DFT results

Formula	Symmetry	Case	Theory	Remark	Result
Pt2PdBa	P63/mmc	-	r2SCAN	-	calculated band gap 0.00 eV
YNi4Sn	Cmmm	-	r2SCAN	-	magnetic moment 0.00 μB/atom
Al3LiAs2S2	Pmc21	-	HSE06	-	calculated least direct gap 2.63 eV; calculated band gap with spin-orbit coupling 2.59 eV
In2Be15Ge15N32	P1	-	PBEsol	-	volume 9.5 Å³/atom
BaIn2SiS6	P31	(11-20) surface, against: water	band alignment (HSE06, as a correction to r2SCAN+rVV10)	from the mean of two faces 0.3 eV apart	margin for making hydrogen at pH 7 by HSE06 0.89 eV; margin for making oxygen at pH 7 by HSE06 1.23 eV; limiting margin for splitting neutral water by HSE06 at the most stable face 0.89 eV
TaKTeO6	P41	-	HSE06	-	calculated band gap 3.91 eV
HfZnN2	P63mc	-	r2SCAN	-	shear modulus 92 GPa; Young's modulus 240 GPa
AlMgYGeO6	C2	-	r2SCAN	-	bulk modulus 126 GPa
AlFe6Ge	P4/mmm	-	r2SCAN	-	shear modulus 66 GPa; Young's modulus 175 GPa
Si9O2N6	P21	-	HSE06	-	calculated least direct gap 2.88 eV
GaFe	C2/m	-	r2SCAN	-	formation energy -0.04 eV/atom
(001) Au6Cu5Pd surface	P4/mmm	-	r2SCAN	-	surface energy 0.86 J/m2
CdAs2O6	P-31m	(0001) surface	r2SCAN+rVV10	-	surface energy 1.23 J/m2
In3ScO6	R3	-	r2SCAN	-	formation energy -2.31 eV/atom
Ti3Re23Si3	Cm	-	r2SCAN	-	shear modulus 107 GPa; Young's modulus 290 GPa
(0001) NbKS2 surface	P63/mmc	-	r2SCAN	-	surface energy 0.54 J/m2
(211) Ir2Ag2O7 surface	Fd-3m	-	r2SCAN	-	surface energy 1.38 J/m2
AgTiHf11Mg11B48	P6/mmm	-	PBEsol	-	volume 9.7 Å³/atom
AlLiAs4	F222	-	r2SCAN+rVV10	-	formation energy -0.35 eV/atom
SnSr4O6	R-3c	-	r2SCAN	-	bulk modulus 98 GPa
(001) Ir2AcSi2 surface	P21/c	-	r2SCAN	-	surface energy 1.40 J/m2
Hf2GeTe2	R-3m	(0001) surface	r2SCAN+D4	-	work function 5.07 eV
SmRh2Ge2	P4/nmm	-	r2SCAN	-	bulk modulus 150 GPa
Ac5Ni6Rh4B10C5	I-4m2	(114) surface, no spin	r2SCAN	-	surface energy 1.44 J/m2
TaMg2La2Sr2SbO12	P21	ion: Mn4+	r2SCAN+U, scaled to measurement	-	energy of Mn⁴⁺'s ²E line from r2SCAN+U 1.78 eV
(001) CaCs4H4S surface	I4/m	-	r2SCAN+rVV10	-	surface energy 0.22 J/m2
InHg2AgS4	Cm	-	HSE06	-	calculated least direct gap 0.69 eV; calculated band gap with spin-orbit coupling 0.68 eV
TiAg2Tl2Te4	P42/mcm	-	r2SCAN	-	magnetic moment 0.00 μB/atom
(010) TaNiLaSrO6 surface	Pc	-	r2SCAN+U	-	surface energy 1.31 J/m2
CaGdAlO4 (calcium gadolinium aluminum oxide)	Cmcm	-	r2SCAN	-	bulk modulus 177 GPa
CrPdO4	Cmmm	He_i	r2SCAN	-	binding energy of one added He atom -1.98 eV; volume that one added He atom takes up 2.4 Å³; change of the cell's net moment with one He atom added 0.00 μB
In2CdGeP4	I-42m	-	r2SCAN+rVV10	-	density 4.69 g/cm³; energy above competing phases 5 meV/atom; cohesive energy 3.36 eV/atom